First-principles data

MVS gives ordered Sn1.5SiGe0.5N4 (space group Cm, No. 8) (at 2.5 gigapascals) an electron band mass of 0.31 mₑ.
GGA-PBEsol gives LaScWO6 (space group P312) (remark: doubtful) an electron band mass of 3.07 mₑ.
GGA-PBEsol gives In2Ge2O7 (space group Fd-3m) (-0.75% biaxial strain in the (111) plane) an electron band mass of 0.19 mₑ.
revTPSS gives Sn3Pb2O8 (space group C2/m, No. 12) an electron band mass of 0.37 mₑ.